Computed values

Cr2 Mn3 Te8 (P-3m1, #164) | r2SCAN+rVV10 | volume: 26 Å³ per atom
Sc3ZnAl2 (P4/mmm) | r2SCAN | mean Bader charge on scandium atoms: 1.34 e | mean Bader charge on zinc atoms: -1.34 e | mean Bader charge on aluminum atoms: -1.34 e
Al6 Ga1 Zn5 (P2/m, #10) | r2SCAN | volume: 15 Å³ per atom
Al1 Cu1 Ni1 (Pnma, #62) | r2SCAN | enthalpy of formation: -0.4 eV atom⁻¹
Ba3As2S8 (R-3m) | r2SCAN+rVV10 shifted to the HSE06 gap | calculated E_onset − E_g: 0.44 eV | photon energy hν at the 10 per micron onset of direct absorption: 3.47 eV | direct optical absorption coefficient α at λ = 589 nm: 0.0054 per μm | maximum theoretical PV efficiency for a 0.5-micrometer-thick absorber (direct absorption only): 14.1 %
Hf2 In3 Zr3 (Immm, #71) | r2SCAN | shear modulus: 46.7 GPa | E: 122 GPa | lateral contraction ratio ν: 0.31 | crystallographic density D_x: 9.17 g/cm3 | B: 105 GPa | Ranganathan–Ostoja-Starzewski anisotropy index: 1.6
Ni6 Y3 Zn5 (Immm, #71) | r2SCAN | N_4d(E_F) of Y in states/(eV·Y atom): 0.84 | N_3d(E_F) of Ni in states/(eV·Ni atom): 0.56 | N_3d(E_F) of Zn in states/(eV·Zn atom): 0.014
Eu2 I2 O1 (Ibam, #72) | r2SCAN+rVV10 | 5d orbital population per Eu atom (occupied states): 1.0 | occupied Eu 5d band centre relative to E_F: -4.92 eV | 4f orbital population per Eu atom (occupied states): 6.9 | occupied Eu 4f band centre relative to E_F: -0.29 eV | 2p orbital population per O atom (occupied states): 4.8 | occupied O 2p band centre relative to E_F: -4.54 eV
Cr1 Ge2 In3 La3 (P-62m, #189) | r2SCAN | average Bader volume of La: 24.0 Å3 | average Bader volume of Cr: 18.0 Å3 | average Bader volume of In: 26.7 Å3 | average Bader volume of Ge: 28.6 Å3
orthorhombic perovskite sodium trifluoromanganate | r2SCAN+U | maximum local spin magnetic moment μ_spin within a sphere: 4.25 μ_B | average spin splitting in the highest 1 eV of occupied states: 0.002 eV | mean spin splitting ⟨ΔE_s⟩ of the empty bands (lowest 1 eV): 0.005 eV | energy of the lowest competing magnetic order relative to the lowest altermagnetic order: 3.3 meV per magnetic atom
Cu3 Nb1 S1 Te3 (R3m, #160) | r2SCAN+SOC | r2SCAN band gap with spin-orbit coupling: 0.97 eV
Au2 Rh1 Sc1 (I-4m2, #119) | r2SCAN | absorption cross section per unit volume of a small sphere in water from 400 to 700 nm: 12 μm²/μm³ | absorption cross section per unit volume of a small sphere in water from 700 to 1350 nm: 3.4 μm²/μm³
BaSr4Te5 (I4/mmm) | r2SCAN+rVV10 | average Bader volume of Ba: 27.9 Å3 | average Bader volume of Sr: 21.1 Å3 | average Bader volume of Te: 54.3 Å3
C14H15NO (P-1) | r2SCAN+rVV10 | average Bader volume of C: 10.3 Å3 | average Bader volume of H: 6.0 Å3 | average Bader volume of O: 15.4 Å3 | average Bader volume of N: 12.0 Å3
TaRuPd2 (P4/mmm) | r2SCAN | R(450 nm): 60 % | R(550 nm): 64 % | R(633 nm): 64 % | R(650 nm): 65 %
Mo1 S2 Se2 V1 (P-6m2, #187) | r2SCAN+rVV10 | μ_V: 0.97 μ_B | μ_S: -0.08 μ_B